Task: estimate the optB88-vdW//r²SCAN+rVV10 result for the reaction O-H* + Ru(tmm)(CO)3 → O-Ru(CO)3(tmm·H)* (Ru(tmm)(CO)3 = tricarbonyl(trimethylenemethane)ruthenium) at a full inhibitor layer of (dimethylamino)dimethyl(3,3,3-trifluoropropyl)silane (bound by SiMe2(C2H4CF3)(NMe2) + H* → SiC5H10F3* + C2H7N; 2.1 per nm²) on a-SiO₂ slab with 4.1 surface OH per nm² (cell footprint 1.45 nm²) (remark: not checked against measurements; from a constrained structure, not a true saddle; one patch of a glass that a learned potential made; the slab has a lower form).
Answer: transition-state energy (relative to the separated reactants) 0.74 eV, activation barrier (from the adsorbed state) 1.58 eV and shift of the transition-state energy by the inhibitor (inhibited less uninhibited surface, each at its best site) 0.84 eV

Task: estimate the r²SCAN+rVV10 result for the reaction Ru(cymene)(chd·H)* + H2 → Ru(chd·H)(H2)* + cymene (with the co-reactant's H-H bond parted) on AlN(0001), with NH2 on three in four of the top Al atoms and NH3 on the rest, carrying the product of N-H* + Ru(cymene)(chd) → N-Ru(cymene)(chd·H)* (cell footprint 1.00 nm²) (remark: the polar slab has an unscreened field; the precursor's own reaction is doubtful; the reference surface relaxed to a lower form).
Answer: length of the new Ru-H bond in the product 1.58 Å

Task: estimate the transition-state theory on r²SCAN+rVV10 result for tricarbonyl(cycloheptatriene)molybdenum adsorbed on a full inhibitor layer of butanethiol (bound by BuSH → C4H9S* + ½ H2; 6.1 per nm²) on W (110), bare (1.48 nm² supercell, gas pressure 10 Pa) (remark: not checked against measurements; its electronic state is in doubt; with estimated vibrations).
Answer: log10 of the equilibrium fractional coverage by the intact molecule, ignoring reactions (250 °C) -10.5

Task: estimate the optB88-vdW//r²SCAN+rVV10 result for the reaction Si(nPr)(OMe)3 → Si(nPr)(OMe)2* + OMe* (Si(nPr)(OMe)3 = trimethoxy(propyl)silane) on model of the native oxide film on cobalt, wurtzite CoO(0001) with bridging OH at a surface density of 5.7 nm⁻² (cell footprint 1.40 nm²) (remark: not checked against measurements; this method nearly closes the oxide's gap).
Answer: reaction energy (from the separated reactants to the adsorbed products, with the surface annealed) -2.09 eV

Task: estimate the rev-vdW-DF2//r²SCAN+rVV10 result for the reaction Ta(NMe2)5 → C10H29N5Ta* + H* (by C-H scission; Ta(NMe2)5 = pentakis(dimethylamido)tantalum) at a full inhibitor layer of aniline (bound by aniline → C6H6N* + ½ H2; 5.4 per nm²), less one molecule per cell, on Cu (111), bare (cell footprint 1.48 nm²) (remark: not checked against measurements; from a constrained structure, not a true saddle).
Answer: transition-state energy (relative to the separated reactants) 3.24 eV, activation barrier (from the adsorbed state) 3.82 eV and shift of the transition-state energy by the inhibitor (inhibited less uninhibited surface, each at its best site) 3.58 eV

Q: What does r²SCAN+rVV10 give for the reaction C10H23OSi* + H2 → C10H24OSi + H* at a full inhibitor layer of (dimethylamino)dimethyl(octyl)silane (bound by SiMe2(nOct)(NMe2) + H* → SiC10H23* + C2H7N; 2.7 per nm²) on a-Al₂O₃ slab with 7.2 surface OH per nm² (cell footprint 1.11 nm²) (remark: this method missed its lab check on layers' densities and losses; crowded by its periodic images; one patch of a glass that a learned potential made; the slab has a lower form)?
A: The transition-state energy (relative to the separated reactants) is 1.65 eV.

Task: estimate the r²SCAN+rVV10 result for the reaction MoO2Cl2 → MoO2Cl* + Cl* on H/Co(0001) (θ = 1 ML, fcc hollows) (cell footprint 0.84 nm²) (remark: not checked against measurements).
Answer: reaction energy (from the separated reactants to the adsorbed products) 0.76 eV

Q: What does optB88-vdW//r²SCAN+rVV10 give for the reaction C2H5O* + H2O → EtOH + OH* at a full inhibitor layer of ethanol (bound by EtOH + OH* → C2H5O* + H2O; 4.5 per nm²) on monoclinic ZrO₂(1̄11), hydroxylated (4.5 bridging OH per nm²) (cell footprint 1.33 nm²) (remark: r2SCAN+rVV10 missed its lab check on layers' densities and losses)?
A: The reaction energy (from the separated reactants to the adsorbed products) is -0.31 eV.

Q: What does transition-state theory on optB88-vdW//r²SCAN+rVV10 give for the reaction [C8H17S]* + HfCp(NMe2)3 → NMe2* + [C8H17S]Hf(C5H5)(NMe2)2 (HfCp(NMe2)3 = (cyclopentadienyl)tris(dimethylamido)hafnium) at a full inhibitor layer of 1-octanethiol (bound by OctSH + OH* → C8H17S* + H2O; 4.2 per nm²), less one molecule per cell, on a-HfO₂ slab with 6.7 surface OH per nm² (1.19 nm² supercell, gas pressure 10 Pa) (remark: not checked against measurements; one patch of a glass that a learned potential made; the separated products may be too high; with estimated vibrations)?
A: The log10 of the rate constant of desorption of the gaseous product in s⁻¹ (250 °C) is 10.9.

Q: What does transition-state theory on ωB97M-V//r²SCAN+rVV10 give for tetrakis(ethylmethylamido)hafnium adsorbed on H-passivated Si(110) with a single H bonded to every outermost Si atom (1.25 nm² supercell, gas pressure 10 Pa) (remark: not checked against measurements; crowded by its periodic images)?
A: The log10 of the equilibrium fractional coverage by the intact molecule, ignoring reactions (250 °C) is -7.5.

Task: estimate the transition-state theory on r²SCAN+rVV10 result for Mo(CO)6 adsorbed on a full inhibitor layer of acetic acid (bound by AcOH → C2H3O* + O* + ½ H2; 3.9 per nm²), less one molecule per cell, on bare Mo(110) (1.54 nm² cell) (remark: not checked against measurements; with estimated vibrations).
Answer: Arrhenius activation energy of molecular desorption (250 °C) 0.69 eV, log10 of the prefactor of molecular desorption in s⁻¹ (250 °C) 16.4, log10 of the rate constant of molecular desorption in s⁻¹ (150 °C) 8.2, log10 of the rate constant of molecular desorption in s⁻¹ (250 °C) 9.8 and log10 of the rate constant of molecular desorption in s⁻¹ (350 °C) 10.9

Task: estimate the RPBE//r²SCAN+rVV10 result for the reaction imidazole → C3H3N2* + H* (by C-H scission) on bare Ru(0001) (1.01 nm² cell) (remark: r2SCAN+rVV10 missed its lab check on barriers; a lower path may exist).
Answer: activation barrier (from the adsorbed state) 0.26 eV and transition-state energy (relative to the separated reactants) 0.04 eV

Task: estimate the r²SCAN+rVV10 result for the reaction N-H* + HfCp(NMe2)3 → N-Hf(C5H5)(NMe2)2* + HNMe2 (HfCp(NMe2)3 = (cyclopentadienyl)tris(dimethylamido)hafnium) on amorphous Si3N4 with 4.3 NH2 and 4.3 NH per nm² (1.16 nm² cell) (remark: this method missed its lab check on barriers; a lower, reacted state exists; its edge-sharing tetrahedra may be unusually reactive; one patch of a glass that a learned potential made; the slab has a lower form).
Answer: activation barrier (from the adsorbed state) 0.61 eV

Task: estimate the optB88-vdW//r²SCAN+rVV10 result for the reaction RuCpEt(CO)2 → Ru(C5H5)Et(CO)* + CO* (RuCpEt(CO)2 = dicarbonyl(cyclopentadienyl)(ethyl)ruthenium) at a full inhibitor layer of acetylacetone (enol) (bound by Hacac → C5H7O2* + ½ H2; 3.4 per nm²) on bare TiN(100) surface (cell footprint 1.78 nm²) (remark: not checked against measurements; from a constrained structure, not a true saddle; its electronic state is in doubt).
Answer: activation barrier (from the adsorbed state) 4.19 eV

Task: estimate the transition-state theory on r²SCAN+rVV10 result for the reaction [C2H3O2]* + MoO2Cl2 → Cl* + [C2H3O2]MoO2Cl* at a full inhibitor layer of acetic acid (bound by AcOH + OH* → C2H3O2* + H2O; 4.1 per nm²), less one molecule per cell, on amorphous MoO₃, OH coverage 4.1 nm⁻² (native MoOx model) (1.46 nm² supercell, gas pressure 10 Pa) (remark: not checked against measurements; a structure isn't fully relaxed; from a constrained structure, not a true saddle; one patch of a glass that a learned potential made; the product can fall back, so it assumes a further step that takes 1 s; the reference layer relaxed to a lower form; with estimated vibrations).
Answer: log10 of the net rate per site in s⁻¹, ignoring competing reactions (250 °C) -7.4, log10 of the net rate per site in s⁻¹, ignoring competing reactions (400 °C) -8.9 and log10 of the net rate per site in s⁻¹, ignoring competing reactions (550 °C) -9.9

Q: What does transition-state theory on ωB97M-V//r²SCAN+rVV10 give for the reaction MoOCl3* + H2 → MoHOCl2* + HCl on amorphous Ta₂O₅ with 4.7 OH/nm², functionalized by O-H* + MoOCl₄ → O-MoOCl₃* + HCl (1.27 nm² supercell, gas pressure 10 Pa) (remark: not checked against measurements; one patch of a glass that a learned potential made; the precursor's own reaction is doubtful; the slab has a lower form)?
A: The Arrhenius activation energy of desorption of the gaseous product (250 °C) is 0.24 eV and the log10 of the rate constant of desorption of the gaseous product in s⁻¹ (250 °C) is 12.5.

Task: estimate the rev-vdW-DF2//r²SCAN+rVV10 result for the reaction O-H* + Ru(EtCp)(dmpd) → O-Ru(EtCp)* + Hdmpd (Ru(EtCp)(dmpd) = (2,4-dimethylpentadienyl)(ethylcyclopentadienyl)ruthenium) on amorphous WO₃ surface bearing 4.1 OH groups per square nanometer, a model of the native oxide on W metal (cell footprint 1.46 nm²) (remark: not checked against measurements; one patch of a glass that a learned potential made).
Answer: reaction energy (from the separated reactants to the adsorbed products) -1.03 eV, reaction energy (from the separated reactants to the separated products) 0.24 eV and desorption energy of the gaseous product 1.27 eV

Q: What does r²SCAN+rVV10 give for HfCl4 adsorbed on a full inhibitor layer of (dimethylamino)trimethylsilane (bound by SiMe3(NMe2) → SiC5H14N* + ½ H2; 1.9 per nm²) on bare cubic TaN(100), distorted (1.54 nm² cell) (remark: not checked against measurements; its electronic state is in doubt; the ideal slab's distortion is peculiar to this cell)?
A: The molecular adsorption energy (negative if bound) is -2.78 eV.

Q: What does transition-state theory on rev-vdW-DF2//r²SCAN+rVV10 give for the reaction O-H* + Hf(NMe2)4 → O-Hf(NMe2)3* + HNMe2 (Hf(NMe2)4 = tetrakis(dimethylamido)hafnium) at a full inhibitor layer of (dimethylamino)trimethylsilane (bound by SiMe3(NMe2) + H* → SiC3H9* + C2H7N; 2.5 per nm²), less one molecule per cell, on amorphous Si₂N₂O (1.7 NH₂/nm², 3.4 OH/nm², 3.4 NH/nm²) (1.18 nm² supercell, gas pressure 10 Pa) (remark: not checked against measurements; its edge-sharing tetrahedra may be unusually reactive; one patch of a glass that a learned potential made; the slab has a lower form; with estimated vibrations)?
A: The log10 of the net rate per site in s⁻¹, ignoring competing reactions (150 °C) is -7.3, the log10 of the net rate per site in s⁻¹, ignoring competing reactions (250 °C) is -7.2 and the log10 of the net rate per site in s⁻¹, ignoring competing reactions (350 °C) is -7.1.

Q: What does transition-state theory on optB88-vdW//r²SCAN+rVV10 give for HfCl4 adsorbed on a full inhibitor layer of aniline (bound by aniline → C6H6N* + ½ H2; 3.0 per nm²) on Rh (111), bare (cell footprint 0.99 nm²) (remark: not checked against measurements; its electronic state is in doubt; r2SCAN+rVV10's magnetism here may be an artefact; with estimated vibrations)?
A: The Arrhenius activation energy of molecular desorption (250 °C) is 1.18 eV, the log10 of the rate constant of molecular desorption in s⁻¹ (150 °C) is 3.4, the log10 of the rate constant of molecular desorption in s⁻¹ (250 °C) is 6.1 and the log10 of the rate constant of molecular desorption in s⁻¹ (350 °C) is 7.9.

Q: What does transition-state theory on r²SCAN+rVV10 give for tricarbonyl(trimethylenemethane)ruthenium adsorbed on a full inhibitor layer of butylphosphonic acid (bound by BuPO3H2 → PC4H10O3* + ½ H2; 4.8 per nm²), less one molecule per cell, on Pt (111), bare (cell footprint 1.67 nm²) (remark: not checked against measurements; the reference layer relaxed to a lower form; with estimated vibrations)?
A: The Arrhenius activation energy of molecular desorption (250 °C) is 0.65 eV, the log10 of the prefactor of molecular desorption in s⁻¹ (250 °C) is 17.6, the log10 of the rate constant of molecular desorption in s⁻¹ (150 °C) is 9.7, the log10 of the rate constant of molecular desorption in s⁻¹ (250 °C) is 11.3 and the log10 of the rate constant of molecular desorption in s⁻¹ (350 °C) is 12.3.

Q: What does transition-state theory on optB88-vdW//r²SCAN+rVV10 give for MoO2Cl2 adsorbed on a full inhibitor layer of aniline (bound by aniline → C6H6N* + H*; 2.7 per nm²) on clean (010) surface of orthorhombic NiSi (Pnma, b < a and b < c) (1.13 nm² supercell, gas pressure 10 Pa) (remark: not checked against measurements; the slab has a lower form; with estimated vibrations)?
A: The log10 of the equilibrium fractional coverage by the intact molecule, ignoring reactions (400 °C) is 0.0.

Q: What does transition-state theory on HSE06-D3(BJ)//r²SCAN+rVV10 give for the reaction Mo(C6H6)2 → Mo(C6H6)* + C6H6 on amorphous TiO2 with 4.1 OH per nm² (1.46 nm² cell, gas at 10 Pa) (remark: not checked against measurements; its electronic state is in doubt; one patch of a glass that a learned potential made)?
A: The Arrhenius activation energy of desorption of the gaseous product (250 °C) is 0.61 eV and the log10 of the rate constant of desorption of the gaseous product in s⁻¹ (250 °C) is 10.3.